bare Al(111), ordered monolayer of the carboxylic acid C13H23F3O2 (R-COOH → RCOO* + ½ H2, R = 12,12,12-trifluorododecyl), 4.84 molecules per nm², 1 per cell | optB88-vdW on rev-vdW-DF2 geometries (remark: not checked against measurements; noisy by about 0.05 eV) | substrate workfunction (WF) before SAM deposition 4.26 eV
substitutional Mn on Sc sites at the Al3Sc(111)/TiN(111) interface (Ti-terminated TiN), solute coverage 1 atom per 0.87 nm², 1:4 coincidence cell, 0° rotation, TiN strained -3.4% and -3.4% | RPBE (remark: the same calculation in r2SCAN missed its lab check; an idealized interface, with no sites tried inside the TiN; the conductor would break within itself first) | free-surface minus interface segregation energy per solute atom (Rice-Wang, negative = embrittling), with the solute on the TiN fracture surface 2.04 eV
bilayer of α-In2Se3-type Al2Se3, top layer fourfold side down and bottom layer fourfold side up, sliding from AcBbA BcCaB to AcBbA CaAbC stacking, anion positions in capital letters, lowest atomic plane first | r2SCAN+rVV10 (remark: this method missed its lab check) | shear domain-wall width w from the Frenkel-Kontorova (FK) model 5.02 nm
pristine bixbyite-type In2O3(111), intact adsorbed EtSH, surface concentration Γ = 0.56 nm⁻² | r2SCAN on r2SCAN+rVV10 geometries (remark: at best metastable, as a reacted form is lower) | vacuum-level shift upon adsorption (vs. the adsorbate-free surface) -0.34 eV